Calculated properties

BaPb3Te4 [Cmmm], neutral point defect V_Te by r²SCAN+rVV10 -> net magnetic moment of the vacancy supercell relative to the pristine supercell 0.00 μB